We ran DFT-r2SCAN on Mo₃Ti₂Si₃ (C2/c) and found that its density of states N(E) averaged over approximately EF ± 0.4 eV is 0.586 states/eV per atom.